Computed values

Q: What does r2SCAN give for SrAg2Zn10 in Fmmm?
A: The Bader partial charge averaged over Sr sites is 1.34 e, the Bader partial charge averaged over Ag sites is -0.42 e and the Bader partial charge averaged over Zn sites is -0.05 e.